Relaxed structures from a DFT study of these cases, among others:
- the reaction 1/2 N2(g) → N(surface) on initially bare Mo(110), after adsorbing 1.2 N per nm²
- the reaction N(g) → N(surface) on initially bare Mo(110), after adsorbing 1.2 N per nm²
- the reaction NH3(g) → N(surface) + 3/2 H2(g) on initially bare Mo(110), after adsorbing 1.2 N per nm²
- the removal of one surface atom as Mo(g) on initially bare Mo(110), after adsorbing 1.2 N per nm²
- the removal of one surface atom as Mo(g) on bare Mo(110)
- the reaction 1/2 N2(g) → N(surface) on initially bare Mo(110), after adsorbing 3.6 N per nm²
- the reaction N(g) → N(surface) on initially bare Mo(110), after adsorbing 3.6 N per nm²
- the reaction NH3(g) → N(surface) + 3/2 H2(g) on initially bare Mo(110), after adsorbing 3.6 N per nm²

They can include metastable forms and reference structures, such as a clean host or a free molecule. Learned potentials proposed many of the starting structures, and made any amorphous part.

The surface at one coverage (Mo60N), relaxed in r2SCAN+rVV10 with the first 24 atoms held:
61
Lattice="10.4275 0 0 -3.7918 8.0437 0 0 0 28" pbc="T T F"
Mo 1.422 0.67 2
Mo 6.636 0.67 2
Mo -0.948 2.011 2
Mo 4.266 2.011 2
Mo 1.896 3.352 2
Mo 7.11 3.352 2
Mo -0.474 4.692 2
Mo 4.74 4.692 2
Mo -2.844 6.033 2
Mo 2.37 6.033 2
Mo 0 7.373 2
Mo 5.214 7.373 2
Mo 0 0 4.223
Mo 5.214 0 4.223
Mo 2.844 1.341 4.223
Mo 8.058 1.341 4.223
Mo 0.474 2.681 4.223
Mo 5.688 2.681 4.223
Mo -1.896 4.022 4.223
Mo 3.318 4.022 4.223
Mo 0.948 5.363 4.223
Mo 6.162 5.363 4.223
Mo -1.422 6.703 4.223
Mo 3.792 6.703 4.223
Mo 4.268 2.004 6.439
Mo 9.477 2.01 6.442
Mo 1.899 3.353 6.442
Mo 7.107 3.359 6.439
Mo 2.366 6.04 6.439
Mo 5.218 7.366 6.439
Mo 1.423 0.669 6.454
Mo 6.64 0.672 6.454
Mo -0.475 4.694 6.454
Mo 4.735 4.69 6.454
Mo 7.583 6.032 6.454
Mo 0.001 7.374 6.454
Mo 8.029 1.328 8.642
Mo 3.346 4.035 8.642
Mo 10.421 0.008 8.702
Mo 2.841 1.35 8.701
Mo 0.474 2.681 8.666
Mo 5.688 2.681 8.682
Mo 8.535 4.012 8.701
Mo 0.954 5.354 8.702
Mo 6.174 5.367 8.684
Mo -1.422 6.703 8.7
Mo 3.792 6.703 8.682
Mo 1.41 8.039 8.684
Mo 6.662 0.682 10.791
Mo 4.261 2.014 10.798
Mo 7.114 3.349 10.799
Mo 4.714 4.68 10.791
Mo -2.831 6.037 10.82
Mo 2.37 6.028 10.798
Mo -0.012 7.369 10.82
Mo 5.214 7.38 10.797
Mo 1.426 0.66 10.872
Mo 9.466 2.005 10.864
Mo 1.91 3.357 10.864
Mo -0.479 4.704 10.871
N 0.481 2.666 11.955

The surface at one coverage (Mo60N3), relaxed in r2SCAN+rVV10 with the first 24 atoms held:
63
Lattice="10.4275 0 0 -3.7918 8.0437 0 0 0 28" pbc="T T F"
Mo 1.422 0.67 2
Mo 6.636 0.67 2
Mo -0.948 2.011 2
Mo 4.266 2.011 2
Mo 1.896 3.352 2
Mo 7.11 3.352 2
Mo -0.474 4.692 2
Mo 4.74 4.692 2
Mo -2.844 6.033 2
Mo 2.37 6.033 2
Mo 0 7.373 2
Mo 5.214 7.373 2
Mo 0 0 4.223
Mo 5.214 0 4.223
Mo 2.844 1.341 4.223
Mo 8.058 1.341 4.223
Mo 0.474 2.681 4.223
Mo 5.688 2.681 4.223
Mo -1.896 4.022 4.223
Mo 3.318 4.022 4.223
Mo 0.948 5.363 4.223
Mo 6.162 5.363 4.223
Mo -1.422 6.703 4.223
Mo 3.792 6.703 4.223
Mo 1.427 0.659 6.437
Mo 4.26 2.025 6.436
Mo 7.115 3.341 6.437
Mo -0.48 4.706 6.436
Mo 2.375 6.022 6.437
Mo 5.207 7.387 6.436
Mo 6.627 0.67 6.457
Mo -0.942 2.017 6.457
Mo 1.888 3.351 6.457
Mo 4.746 4.698 6.457
Mo 7.575 6.032 6.457
Mo 0.006 7.379 6.457
Mo 0.48 2.669 8.624
Mo 6.167 5.35 8.624
Mo 1.427 8.032 8.624
Mo 0.002 0.003 8.715
Mo 2.84 1.341 8.715
Mo 8.057 1.343 8.667
Mo 5.689 2.684 8.714
Mo 3.317 4.024 8.668
Mo 8.528 4.022 8.715
Mo 0.949 5.366 8.715
Mo -1.423 6.706 8.668
Mo 3.788 6.704 8.715
Mo 4.31 1.919 10.784
Mo -0.43 4.6 10.784
Mo 5.258 7.281 10.784
Mo 1.395 0.728 10.869
Mo 6.628 0.682 10.901
Mo -0.951 2.024 10.901
Mo 1.888 3.363 10.901
Mo 7.083 3.409 10.869
Mo 4.736 4.706 10.901
Mo 7.576 6.044 10.901
Mo 2.343 6.09 10.869
Mo -0.004 7.387 10.901
N 7.879 1.719 11.962
N 3.14 4.401 11.962
N -1.6 7.081 11.962

The surface at one coverage (Mo60N4), relaxed in r2SCAN+rVV10 with the first 24 atoms held:
64
Lattice="10.4275 0 0 -3.7918 8.0437 0 0 0 28" pbc="T T F"
Mo 1.422 0.67 2
Mo 6.636 0.67 2
Mo -0.948 2.011 2
Mo 4.266 2.011 2
Mo 1.896 3.352 2
Mo 7.11 3.352 2
Mo -0.474 4.692 2
Mo 4.74 4.692 2
Mo -2.844 6.033 2
Mo 2.37 6.033 2
Mo 0 7.373 2
Mo 5.214 7.373 2
Mo 0 0 4.223
Mo 5.214 0 4.223
Mo 2.844 1.341 4.223
Mo 8.058 1.341 4.223
Mo 0.474 2.681 4.223
Mo 5.688 2.681 4.223
Mo -1.896 4.022 4.223
Mo 3.318 4.022 4.223
Mo 0.948 5.363 4.223
Mo 6.162 5.363 4.223
Mo -1.422 6.703 4.223
Mo 3.792 6.703 4.223
Mo 1.422 0.673 6.447
Mo 6.638 0.68 6.449
Mo 4.264 2.013 6.447
Mo 1.897 3.349 6.425
Mo -0.481 4.691 6.443
Mo 2.375 6.037 6.443
Mo 7.574 6.038 6.449
Mo -0.002 7.377 6.417
Mo 9.482 2 6.45
Mo 7.108 3.352 6.46
Mo 4.747 4.683 6.451
Mo 5.215 7.375 6.461
Mo 2.852 1.323 8.601
Mo -1.888 4.004 8.639
Mo 0.942 5.374 8.587
Mo 3.8 6.685 8.639
Mo 0.023 0.004 8.685
Mo 5.214 0.001 8.684
Mo 0.48 2.688 8.701
Mo 5.67 2.666 8.685
Mo 3.308 4.021 8.702
Mo -1.422 6.704 8.685
Mo 8.069 1.348 8.759
Mo 6.149 5.357 8.757
Mo 6.748 0.488 10.822
Mo 1.457 0.69 10.833
Mo 4.228 1.998 10.832
Mo 1.889 3.364 10.755
Mo -0.371 4.789 10.802
Mo 7.654 5.831 10.822
Mo 2.227 6.015 10.803
Mo -0.013 7.399 10.802
Mo -1.011 2.265 11.033
Mo 6.867 3.277 11.001
Mo 4.583 4.903 11.032
Mo 5.425 7.512 11.001
N 8.53 3.987 11.806
N 3.818 6.682 11.806
N -0.131 0.752 11.968
N 5.19 3.263 11.967

The surface at one coverage (Mo60N6), relaxed in r2SCAN+rVV10 with the first 24 atoms held:
66
Lattice="10.4275 0 0 -3.7918 8.0437 0 0 0 28" pbc="T T F"
Mo 1.422 0.67 2
Mo 6.636 0.67 2
Mo -0.948 2.011 2
Mo 4.266 2.011 2
Mo 1.896 3.352 2
Mo 7.11 3.352 2
Mo -0.474 4.692 2
Mo 4.74 4.692 2
Mo -2.844 6.033 2
Mo 2.37 6.033 2
Mo 0 7.373 2
Mo 5.214 7.373 2
Mo 0 0 4.223
Mo 5.214 0 4.223
Mo 2.844 1.341 4.223
Mo 8.058 1.341 4.223
Mo 0.474 2.681 4.223
Mo 5.688 2.681 4.223
Mo -1.896 4.022 4.223
Mo 3.318 4.022 4.223
Mo 0.948 5.363 4.223
Mo 6.162 5.363 4.223
Mo -1.422 6.703 4.223
Mo 3.792 6.703 4.223
Mo 1.411 0.667 6.445
Mo 6.644 0.656 6.439
Mo -0.951 2.016 6.443
Mo 4.276 2.017 6.445
Mo 1.892 3.361 6.433
Mo -0.47 4.69 6.45
Mo 4.738 4.699 6.443
Mo 7.589 6.018 6.439
Mo -0.006 7.385 6.426
Mo 7.114 3.351 6.46
Mo 2.369 6.029 6.45
Mo 5.212 7.369 6.46
Mo 2.837 1.356 8.61
Mo 5.706 2.686 8.604
Mo 0.934 5.392 8.626
Mo 6.62 8.032 8.604
Mo 5.226 0.01 8.699
Mo 8.068 1.323 8.741
Mo 0.467 2.664 8.72
Mo -1.854 4.021 8.664
Mo 3.335 4.016 8.72
Mo 6.169 5.343 8.742
Mo -1.439 6.7 8.698
Mo 3.766 6.67 8.664
Mo 6.593 0.815 10.786
Mo 1.871 3.405 10.757
Mo 7.5 6.158 10.787
Mo -0.012 7.398 10.753
Mo 1.564 0.739 10.922
Mo 4.122 1.945 10.922
Mo 7.431 3.433 10.943
Mo 4.948 7.177 10.944
Mo 9.595 1.713 10.973
Mo 4.896 4.413 10.973
Mo -0.394 4.68 11.054
Mo 2.329 5.964 11.054
N 5.798 2.658 11.688
N 6.583 7.945 11.69
N 2.548 1.965 12.039
N -1.366 3.309 11.997
N 4.005 5.842 11.997
N 0.635 6.027 12.023

The surface at one coverage (Mo60N9, net moment 0.8 μB), relaxed in r2SCAN+rVV10 with the first 24 atoms held:
69
Lattice="10.4275 0 0 -3.7918 8.0437 0 0 0 28" pbc="T T F"
Mo 1.422 0.67 2
Mo 6.636 0.67 2
Mo -0.948 2.011 2
Mo 4.266 2.011 2
Mo 1.896 3.352 2
Mo 7.11 3.352 2
Mo -0.474 4.692 2
Mo 4.74 4.692 2
Mo -2.844 6.033 2
Mo 2.37 6.033 2
Mo 0 7.373 2
Mo 5.214 7.373 2
Mo 0 0 4.223
Mo 5.214 0 4.223
Mo 2.844 1.341 4.223
Mo 8.058 1.341 4.223
Mo 0.474 2.681 4.223
Mo 5.688 2.681 4.223
Mo -1.896 4.022 4.223
Mo 3.318 4.022 4.223
Mo 0.948 5.363 4.223
Mo 6.162 5.363 4.223
Mo -1.422 6.703 4.223
Mo 3.792 6.703 4.223
Mo 1.432 0.666 6.439
Mo 6.626 0.699 6.394
Mo -0.938 2.017 6.434
Mo 4.258 2.004 6.446
Mo 7.12 3.362 6.431
Mo 4.741 4.688 6.441
Mo 2.348 6.026 6.445
Mo 5.211 7.362 6.408
Mo 1.903 3.349 6.474
Mo -0.473 4.694 6.475
Mo 7.582 6.022 6.479
Mo -0.012 7.354 6.481
Mo 3.719 6.823 8.526
Mo 10.367 0.005 8.608
Mo 5.737 2.634 8.634
Mo 5.184 0.009 8.668
Mo 2.82 1.34 8.713
Mo 8.055 1.341 8.652
Mo 0.51 2.67 8.651
Mo -1.824 4 8.68
Mo 3.413 4.017 8.694
Mo -1.455 6.662 8.749
Mo 1.023 5.329 8.793
Mo 6.152 5.321 8.804
N 4.36 5.504 9.891
Mo 1.226 0.217 10.694
Mo 7.195 3.272 10.831
Mo -0.482 4.74 10.839
Mo 4.5 2.345 10.87
Mo 5.187 7.181 10.886
Mo 0.294 7.597 10.913
Mo 9.506 1.904 11.014
Mo 1.811 3.104 10.971
Mo 2.635 5.702 10.965
Mo 6.736 0.64 11.085
N 2.853 1.282 11.054
N -1.404 6.53 11.133
Mo 7.283 5.629 11.249
N 3.446 4.009 11.923
N 1.858 7.184 11.95
N 8.497 0.641 12.047
N 0.134 3.259 11.965
N 6.061 2.335 12.203
N 5.747 5.878 12.392
Mo 5.206 4.088 12.685

The surface at one coverage (Mo60N12), relaxed in r2SCAN+rVV10 with the first 24 atoms held:
72
Lattice="10.4275 0 0 -3.7918 8.0437 0 0 0 28" pbc="T T F"
Mo 1.422 0.67 2
Mo 6.636 0.67 2
Mo -0.948 2.011 2
Mo 4.266 2.011 2
Mo 1.896 3.352 2
Mo 7.11 3.352 2
Mo -0.474 4.692 2
Mo 4.74 4.692 2
Mo -2.844 6.033 2
Mo 2.37 6.033 2
Mo 0 7.373 2
Mo 5.214 7.373 2
Mo 0 0 4.223
Mo 5.214 0 4.223
Mo 2.844 1.341 4.223
Mo 8.058 1.341 4.223
Mo 0.474 2.681 4.223
Mo 5.688 2.681 4.223
Mo -1.896 4.022 4.223
Mo 3.318 4.022 4.223
Mo 0.948 5.363 4.223
Mo 6.162 5.363 4.223
Mo -1.422 6.703 4.223
Mo 3.792 6.703 4.223
Mo -0.951 2.025 6.434
Mo 1.897 3.348 6.441
Mo 7.115 3.359 6.414
Mo 4.728 4.668 6.409
Mo -2.836 6.035 6.404
Mo 5.201 7.424 6.409
Mo 1.431 0.658 6.457
Mo 6.626 0.681 6.461
Mo 4.267 1.993 6.485
Mo -0.466 4.693 6.458
Mo 2.378 6.029 6.468
Mo 0.017 7.355 6.461
Mo 6.121 5.477 8.442
Mo 8.043 1.316 8.607
Mo 0.448 2.691 8.612
Mo 2.808 1.31 8.71
Mo 5.71 2.724 8.733
Mo 3.342 3.986 8.669
Mo -1.403 6.641 8.652
Mo 3.873 6.639 8.657
Mo 1.485 8.013 8.711
Mo 0.027 0.021 8.761
Mo 8.501 3.969 8.799
Mo 0.966 5.298 8.772
N 6.736 4.299 9.961
N 2.72 1.212 10.826
Mo 7.503 6.097 10.803
N 4.101 6.572 10.799
Mo -0.353 7.347 10.85
Mo 7.294 0.314 10.906
Mo -0.822 1.82 10.862
Mo 4.638 1.853 10.897
Mo 4.707 4.687 10.911
N -3.712 7.948 10.906
Mo 2.07 3.141 11.006
N 1.577 8.042 10.979
Mo -0.374 4.457 11.069
Mo 2.086 5.987 11.053
Mo 7.348 3.33 11.564
N 3.002 4.492 11.982
N 8.014 1.562 12.118
N 0.512 2.599 12.111
N 5.459 3.093 12.055
Mo 1.335 0.68 12.204
N 0.489 5.935 12.313
N -2.15 4.733 12.443
Mo -1.255 6.313 13.064
N -2.046 7.854 13.792
